DFT results

formula & system & functional & remark & result \\
\hline
bare (0001) face of ruthenium & reaction RuO4 → RuO3* + O* at a full inhibitor layer of methanethiol (bound by MeSH → CH3S* + ½ H2; 6.3 per nm²), less one molecule per cell,, 1.57 nm² cell & r2SCAN+rVV10 & not checked against measurements; from a constrained structure, not a true saddle; the inhibitors move aside, over an unknown barrier & apparent activation energy relative to the separated reactants -3.83 eV; increase in TS energy caused by the inhibitor, relative to the uninhibited surface, each at its best site 1.43 eV \\
amorphous Al$_{2}$O$_{3}$ surface with an OH density of 7.2 nm⁻² & reaction O-H* + HfCpCl3 → O-Hf(C5H5)Cl2* + HCl (HfCpCl3 = trichloro(cyclopentadienyl)hafnium), 1.11 nm² cell & ωB97M-V//r2SCAN+rVV10 & r2SCAN+rVV10 missed its lab check on barriers; a higher saddle may lie on the way; a lower path may exist; one patch of a glass that a learned potential made; other bonds change too; the slab has a lower form & apparent activation energy relative to the separated reactants -0.88 eV \\
amorphous Si3N4 with 4.3 NH2 and 4.3 NH per nm² & reaction [C2H3O2]* + WF6 → F* + [C2H3O2]WF5 at a full inhibitor layer of acetic acid (bound by AcOH + NH2* → C2H3O2* + NH3; 4.3 per nm²), 1.16 nm² cell & r2SCAN+rVV10 & not checked against measurements; a higher saddle may lie on the way; from a constrained structure, not a true saddle; its edge-sharing tetrahedra may be unusually reactive; one patch of a glass that a learned potential made; the slab has a lower form & apparent activation energy relative to the separated reactants 0.87 eV; barrier height measured from the adsorbed state 1.38 eV \\
bare (110) face of tungsten & reaction Ru(EtCp)2 → C14H17Ru* + H* (by C-H scission; Ru(EtCp)2 = bis(ethylcyclopentadienyl)ruthenium) at a full inhibitor layer of acetic acid (bound by AcOH → C2H3O2* + ½ H2; 7.4 per nm²), less one molecule per cell,, 1.48 nm² cell & rev-vdW-DF2//r2SCAN+rVV10 & not checked against measurements & apparent activation energy relative to the separated reactants 1.58 eV; barrier height measured from the adsorbed state 1.94 eV; increase in TS energy caused by the inhibitor, relative to the uninhibited surface, each at its best site 5.03 eV; reaction energy to the adsorbed products, relative to the separated reactants 1.26 eV \\
glassy SiO_x at x = 1.75 (Si$_{40}$O$_{70}$ structural model) & reaction Si-O + NH3 → Si-NH2 + H-O of one molecule with one Si-O bond, lowest found in a search over such bonds & r2SCAN on r2SCAN+rVV10 geometries & barely checked against measurements; the glass is a bond-switching model; probably about 0.2 eV too low, to judge by coupled cluster on molecules & E$_{TS}$ (vs. free gas + empty glass) 0.61 eV \\
amorphous HfO$_{2}$ surface with an OH density of 6.7 nm⁻² & reaction O-[C3H9Si]* + Hf(MeCp)2Me(OMe) → O-Hf(MeCp)2(OMe)* + [C3H9Si]Me (Hf(MeCp)2Me(OMe) = methoxo(methyl)bis(methylcyclopentadienyl)hafnium) at a full inhibitor layer of (dimethylamino)trimethylsilane (bound by SiMe3(NMe2) + H* → SiC3H9* + C2H7N; 2.5 per nm²), 1.19 nm² cell & r2SCAN+rVV10 & not checked against measurements; a higher saddle may lie on the way; a spectator ligand has slipped on or left its metal; an unconfirmed saddle; one patch of a glass that a learned potential made & apparent activation energy relative to the separated reactants 2.81 eV; barrier height measured from the adsorbed state 3.63 eV \\
amorphous SiO$_{2}$ surface with an OH density of 4.1 nm⁻² & reaction O-H* + Mo(cht)(CO)3 → O-Mo(CO)3(cht·H)* (Mo(cht)(CO)3 = tricarbonyl(cycloheptatriene)molybdenum) at a full inhibitor layer of butylphosphonic acid (bound by BuPO3H2 + OH* → PC4H10O3* + H2O; 3.4 per nm²), 1.45 nm² cell & optB88-vdW//r2SCAN+rVV10 & not checked against measurements; an unconfirmed saddle; one patch of a glass that a learned potential made; the slab has a lower form & apparent activation energy relative to the separated reactants 1.81 eV; barrier height measured from the adsorbed state 2.79 eV; increase in TS energy caused by the inhibitor, relative to the uninhibited surface, each at its best site 2.07 eV \\
Cu2O(100) with 5.6 bridging OH per nm² (a model of copper's native oxide) & reaction Zr(NMe2)4 → Zr(NMe2)3* + NMe2* (with further changes of bonds; Zr(NMe2)4 = tetrakis(dimethylamido)zirconium), 1.43 nm² cell & rev-vdW-DF2//r2SCAN+rVV10 & r2SCAN+rVV10 missed its lab check on barriers; crowded by its periodic images; the saddle may be that of another motion & apparent activation energy relative to the separated reactants -0.63 eV \\